Computed values

r2SCAN gives the (11-20) facet of In2LaMgPd4 (R-3m, no. 166) (d_slab = 9.1 Å) a nearest-neighbor distance averaged over all atoms of 2.731 Å, a z_max − z_min of the slab's atomic positions of 7.075 Å and a shortest interatomic distance of 2.660 Å.
HSE06 predicts that the (010) facet of BrNaO2 (P21/c, no. 14) (d_slab = 17.0 Å) has a nearest-neighbor distance averaged over all atoms of 1.882 Å, a z_max − z_min of the slab's atomic positions of 15.29 Å and a shortest interatomic distance of 1.713 Å.
r2SCAN predicts that the (10-10) facet of Au2In3PtY3 (P-62m, no. 189) (d_slab = 6.6 Å) has a nearest-neighbor distance averaged over all atoms of 2.856 Å, a z_max − z_min of the slab's atomic positions of 5.006 Å and a shortest interatomic distance of 2.737 Å.
r2SCAN predicts that the (100) facet of CaGeRhSi2 (I4mm, no. 107) (d_slab = 6.2 Å) has a nearest-neighbor distance averaged over all atoms of 2.518 Å, a z_max − z_min of the slab's atomic positions of 4.231 Å and a shortest interatomic distance of 2.288 Å.